Calculated properties

[HSE06] In3NbCs7As5 (#2): calculated bandgap energy = 1.66 eV